With DD-PBE0 on HSE06 geometries, we obtain for a Si-site vacancy (VSi) in 4H-silicon carbide (4H polytype, charge -2, spin 1, on the quasi-cubic site of Si, about Cs symmetry, nucleus: Si with 4 C at 1.82 to 1.90 Å, 4.89 Å from the atom with the most spin, mean of 2 alike) (remark: not fully relaxed) a Voronoi spin population of the atom of 0.009 electrons.

With HSE06 hybrid DFT, we obtain for F on O's site next to interstitial H in monoclinic HfO2 (P21/c) (charge -1, spin 1/2, on the O site with 3 Hf at a mean 2.08 Å, about C1 symmetry, nucleus: Hf with 6 O at 2.10 to 2.20 Å and 1 F at 2.19 Å, with the most spin) (remark: this charge is never the stable one) a Voronoi spin population of the atom of 0.240 electrons, a s-orbital spin population in the atom's PAW sphere of 0.002 electrons, a PAW-sphere p spin population of the atom of 0.003 electrons and an integrated d spin density inside the atomic PAW sphere of 0.204 electrons.

Calculations on the Al–Co complex (Al_Si–Co_i) in diamond cubic silicon (charge 0, spin 1, about C3v symmetry, nucleus: Si with 4 Si at 2.36 to 2.39 Å and 1 Co at 2.77 Å, 2.77 Å from the atom with the most spin, mean of 3 alike) with PBEsol on HSE06 geometries yield a Voronoi spin population of the atom of 0.006 electrons.

Calculations on a Hf-on-Si substitution (HfSi) in beta-silicon nitride (charge -1, spin 1/2, about Cs symmetry, nucleus: Si with 4 N at 1.68 to 1.78 Å, 2.9 Å from the atom with the most spin, mean of 2 alike) with HSE06 hybrid DFT yield a Voronoi spin population of the atom of 0.108 electrons, a PAW-sphere p spin population of the atom of 0.015 electrons and an integrated d spin density inside the atomic PAW sphere of 0.019 electrons.

With PBEsol on HSE06 geometries, we obtain for interstitial Au in α-quartz SiO2 (P3221) (charge 0, spin 1/2, about C1 symmetry, nucleus: Au with 4 O at 2.33 to 2.65 Å and 1 Si at 2.42 Å, part of the defect and with the most spin) (remark: this charge is never the stable one) a Voronoi spin population of the atom of 0.405 electrons.